{"formula": "the gas-phase protolysis PtCl2(CO)2 + H2O2 → Pt(OOH)Cl(CO)2 + HCl", "xc": "transition-state theory with Eckart tunneling on ωB97M-V//ωB97X-D3(BJ)", "remark": "this method missed its lab check on rates", "log10(k∞/k_coll) at 100 °C": -14.9, "log10(k∞/k_coll) at 200 °C": -12.9, "log10(k∞/k_coll) at 300 °C": -11.6, "log10(k∞/k_coll) at 400 °C": -10.7}
{"formula": "amorphous In-Zn oxide (In:Zn = 1:3)", "case": "In atom (bonded to 4 O at 2.04 to 2.08 Å), defect-free, quenched sample 5", "xc": "DFT-r2SCAN", "remark": "such values missed their lab check, which had only other elements; a learned potential made the glass", "QCC C_Q for In-115 [MHz]": -202, "quadrupolar asymmetry": 0.84}
{"formula": "Al(CH2CHCH2)(CH3) adsorbed on Al-terminated Ni2Al3(10-11)", "xc": "r2SCAN+rVV10//rev-vdW-DF2", "remark": "the same calculation in rev-vdW-DF2 missed its lab check", "E_form (ref. Al(s), CH4(g), H2(g)) [eV]": 2.50}
{"formula": "Ga2O3 with an amorphous structure", "case": "O atom (bonded to 3 Ga at 1.84 to 2.01 Å), non-defective cell, melt-quench realization 5", "xc": "HSE06 on r2SCAN geometries", "remark": "such values missed their lab check; a learned potential made the glass", "nuclear quadrupole coupling constant C_Q of ¹⁷O [MHz]": 6.22}
{"formula": "amorphous In-Ga-Zn oxide (In:Ga:Zn = 2:3:1)", "case": "O atom (bonded to 4 In; 3.43 Å from the defect) at interstitial H (charge -1; as a hydroxyl; nearest metals In at 2.6 Å, In at 2.7 Å, In at 2.7 Å, In at 2.8 Å and In at 2.9 Å)", "xc": "DFT-r2SCAN", "remark": "such values missed their lab check; a learned potential made the glass; it may ionize in a larger cell; metals trap two of the electrons, and in HSE06 such forms are almost never as stable as charge +1; includes a lasting rearrangement of the glass", "nuclear quadrupole coupling constant C_Q of ¹⁷O [MHz]": -1.69, "quadrupolar asymmetry": 0.27}
{"formula": "amorphous In-Ga-Zn-O (In:Ga:Zn = 1:4:1)", "case": "O atom (neighbours Ga at 1.84 Å (which has 4 O), Zn at 2.04 Å (5 O), Ga at 2.18 Å (5 O), In at 2.27 Å (6 O)), defect-free quenched configuration #5, spectral broadening 1 eV, measured ZnO peak used as the energy calibration standard", "xc": "r2SCAN with half a core hole", "remark": "not checked against measurements; a learned potential made the glass", "O K-edge XANES peak height (absolute cross section, peak 1 of 2) [Mb]": 0.91, "oxygen K-edge photoabsorption cross section at peak 2 of 2 [Mb]": 1.27}
{"formula": "amorphous Ga-Zn mixed oxide with a molar Ga-to-Zn ratio of 1:5", "case": "Zn atom (bonded to 4 O; 3.40 Å from the defect) at an O vacancy (charge +2; the missing O was bonded to 4 Zn; nearest metals Zn at 2.1 Å, Zn at 2.4 Å, Zn at 2.5 Å, Zn at 2.5 Å and Zn at 3.0 Å)", "xc": "DFT-r2SCAN", "remark": "such values missed their lab check; a learned potential made the glass", "QCC C_Q for Zn-67 [MHz]": -16.8, "quadrupolar asymmetry": 0.74}
{"formula": "polar orthorhombic (Pca21) ZrO2 with Zn on 6.25% of the cation sites and Mo on 6.25% of the cation sites", "case": "stress-free, one quasi-random Zr28Zn2Mo2O64 cell", "xc": "r2SCAN+rVV10", "mean qB(Zn) [e]": 1.41, "mean qB(Zr) [e]": 2.69, "mean qB(Mo) [e]": 2.85, "mean qB(O) [e]": -1.31}
{"formula": "amorphous In-Ga-Zn-O (In:Ga:Zn = 2:1:3)", "case": "Zn atom (bonded to 4 O at 1.87 to 2.04 Å) (the higher in coupling of 2 such), non-defective cell, melt-quench realization 7", "xc": "HSE06 on r2SCAN geometries", "remark": "such values missed their lab check; a learned potential made the glass", "QCC C_Q for Zn-67 [MHz]": 20.8}
{"formula": "Hf(NH3)Br3(a) → Hf(NH3)Br2(a) + Br(a) on HfN(100)-Hf/N", "xc": "r2SCAN+rVV10//rev-vdW-DF2", "remark": "the same calculation in rev-vdW-DF2 missed its lab check", "forward activation barrier from the adsorbed reactant [eV]": 0.29}
{"formula": "a-HfO2/a-In3GaZn2O8 stack", "case": "Zn atom (bonded to 5 O at 2.02 to 2.29 Å; 2.4 Å from the defect's centre; 0.6 Å into the amorphous In3GaZn2O8 from the interface) at an O vacancy with added H (charge +3; 1.1 Å into the amorphous In3GaZn2O8 from the interface) in a stack", "xc": "r2SCAN ΔSCF on HSE06 geometries", "remark": "atoms' shifts narrowly missed their lab check; one small model of the interface; includes a wider rearrangement of the stack; atoms move off their sites; the passivant doesn't stay bonded at the defect", "Zn 2p BE shift (reference: mean peak position inside the amorphous In3GaZn2O8, defect absent) [eV]": 0.93}
{"formula": "zinc-blende GaP", "sg": "F-43m", "case": "As replacing Ga, charge -1, spin 1/2, about C3v symmetry, nucleus: Ga with 4 P at 2.35 to 2.37 Å, 3.14 Å from the atom with the most spin, mean of 3 alike", "xc": "DFT-HSE06", "remark": "the isotropic part lacks core polarization", "⁶⁹Ga isotropic hyperfine coupling [MHz]": -24.8, "anisotropic part (A∥ − a_iso)/2 of the ⁶⁹Ga hyperfine interaction [MHz]": -1.77}